Simulation summary

When the product complex for the gas-phase ligand-exchange reaction Ta(CH3)4Cl + Al(CH3)3 → Ta(CH3)5 + Al(CH3)2Cl (spin singlet) is calculated with ωB97X-D3(BJ), the Ta-Cl distance (bond that the reaction breaks) is 2.55 Å, the Ta-Cl Mayer bond order (bond that the reaction breaks) is 0.57, the Al-C distance (bond that the reaction breaks) is 2.08 Å, the Al-C Mayer bond order (bond that the reaction breaks) is 0.65, the Ta-C distance (bond that the reaction forms) is 2.49 Å and the Ta-C Mayer bond order (bond that the reaction forms) is 0.50.
When Ta(C2H5)(CH3)3Cl + Zn(C2H5)2 → Ta(C2H5)2(CH3)3 + Zn(C2H5)Cl (gas-phase ligand exchange) is calculated with ωB97X-D3(BJ), the Ta-Cl distance (reacting bond in the first reactant) is 2.37 Å, the Ta-Cl Mayer bond order (reacting bond in the first reactant) is 1.06, the Hirshfeld charge on the Ta in the first reactant is 0.71 e, the Zn-C distance (reacting bond in the second reactant) is 1.96 Å, the Zn-C Mayer bond order (reacting bond in the second reactant) is 0.97 and the Hirshfeld charge on the Zn in the second reactant is 0.48 e.